Computed values

Crystal & Space group & Case & Functional & Remark & Electron effective mass [m₀] & observed \\
\hline
CaSrTi2O6 & Amm2 & - & DFT-PBE & - & 0.66 & - \\
KLaHf$_2$O$_6$ & Pmm2 & - & DFT-PBE & - & 0.71 & - \\
K2La2SiC3O12 & Pm & +1.5% biaxial strain in the (001) plane & DFT-PBEsol & - & 0.99 & - \\
CSi$_3$O$_8$ & Cmmm & - & WC & - & 0.51 & - \\
NaLaSn$_2$O$_6$ & P4/mmm & - & DFT-PBEsol & - & 0.22 & - \\
cubic calcium difluoride & - & biaxially strained by +0.5% in the (001) plane & DFT-PBE & - & 0.55 & - \\
calcium carbodiimide & R-3m & biaxially strained by -1% in the (0001) plane & DFT-PBEsol & - & 0.60 & - \\
LaBiAl$_2$O$_6$ & R32 & - & DFT-PBEsol & - & 0.32 & - \\
ScInAl$_2$O$_6$ & R3 & - & DFT-PBE & - & 0.42 & - \\
AsAlO3 & R3m & - & DFT-r2SCAN & - & 0.72 & - \\
Al$_2$TeSe & R3m & - & r²SCAN+rVV10 & doubtful & 0.41 & - \\
hafnium dioxide & Pbcn & under 6 GPa & DFT-r2SCAN & - & 1.06 & - \\
TaVS$_5$ & Pmn2$_1$ & - & DFT-PBE & doubtful & 2.12 & - \\
zinc-blende cuprous iodide & - & - & r²SCAN+D3(BJ) & - & 0.18 & electron mass = 0.33 m_e \\
Al$_2$AsSb & R3m & - & DFT-PBE & - & 0.09 & - \\
PbMg$_2$SeTe$_2$ & Imm2 & - & DFT-PBEsol & doubtful & 0.52 & - \\
Si$_5$Ge$_7$ & C2 & - & DFT-r2SCAN & - & 0.18 & - \\
YScIn$_2$N$_4$ & Cm & shear strain of +1.5% between the [001] and [010] directions & optB88-vdW & - & 0.13 & - \\
Zr$_4$S$_5$Se$_3$ & Pm & - & GFN1-xTB (tight binding) & doubtful: it relaxed to a cell whose proportions differ from the given one's by over 8% & 1.88 & - \\
In5AlP6 & P-4m2 & +1.2% uniaxial strain along [001] & WC & - & 0.06 & - \\
Ge$_3$SiO$_8$ & Cmmm & biaxially strained by +1.5% in the (001) plane & DFT-r2SCAN & - & 0.30 & - \\
Pb$_2$BiTaO$_6$ & Pmm2 & - & rev-vdW-DF2 & - & 0.54 & - \\
AlBN$_2$ & R3m & biaxially strained by +1% in the (0001) plane & TPSS & - & 0.41 & - \\
cubic perovskite lead zirconium oxide & - & - & TASK & - & 0.32 & - \\
SrBiCuS$_3$ & Cmcm & - & revPBE & doubtful & 0.37 & - \\
TiSi$_3$O$_8$ & P3 & under 1.5 GPa & LAK & - & 4.11 & - \\
magnesium titanium trioxide & I4/mcm & - & DFT-PBE & doubtful & 0.81 & - \\
PbSnI6 & R3 & -0.8% uniaxial strain along [11-20] & rev-vdW-DF2 & - & 0.85 & - \\
Ba$_3$Pb$_2$O$_7$ & I4/mmm & - & DFT-PBE & - & 0.33 & - \\
HfZr2TiO8 & I-4 & +3% uniaxial strain along [001], other dimensions held & revTPSS & - & 2.88 & - \\
Cd3Mg2S4Se & R3m & - & DFT-PBE & - & 0.17 & - \\
Sn$_2$WSiO$_8$ & R3m & under 2 GPa & DFT-PBEsol & - & 0.69 & - \\